Calculated properties

| Crystal | Symmetry | Method | States at the Fermi level [per eV per atom] |
|---|---|---|---|
| Mg2RuGa6 | P-3m1 | r2SCAN | 0.28 |